Computed values

- uranous-uranic oxide (U<sub>3</sub>O<sub>8</sub>) (No. 162): DFT-PBEsol enthalpy of formation -2.94 eV/atom; vs experimental value: U3O8 (Amm2): formation enthalpy = -3536 kJ/mol (298 K, combustion calorimetry)
- K2PbSnAs2 (P3m1, no. 156): DFT-PBEsol volume per atom 31.6 Å^3/atom
- GeSi<sub>3</sub> (No. 63), point defect Si<sub>Ge</sub><sup>0</sup>, under +2.4% of biaxial strain in the (010) plane, 32-atom cell: DFT-PBEsol avg. 1NN radial relaxation around the defect (+ outward, − inward) -0.037 Å, maximum atomic displacement in the host lattice 0.039 Å
- Ga<sub>3</sub>Co<sub>2</sub>Sr (No. 63), point defect Ni<sub>Co</sub>, 1 in 8: optB86b-vdW density of states within about 0.4 eV of the Fermi energy 0.694 states/eV per atom
- AlRuTi<sub>4</sub>N<sub>2</sub> (No. 187): PBEsol+DMFT maximum dynamically screened moment of a d shell in the paramagnetic state 0.099 Bohr magnetons, maximum short-time (τ = 0) d-shell moment 1.555 Bohr magnetons
- Pb4SnS5 (C2/m), (010) surface, 6.2 Å film: DFT (LDA) (remark: doubtful) E<sub>vac</sub> − E<sub>F</sub> 4.15 eV
- Sr2NiO3Cl (P4/nmm), (100) surface, 7.6 Å film: DFT (LDA) (remark: doubtful: it includes the strain energy of another functional's geometry) surface energy σ 1.05 J m-2
- Ni<sub>4</sub>PdCo(11-20) surface (No. 156), 5.1 Å film: AM05 net magnetization 0.82 μB/atom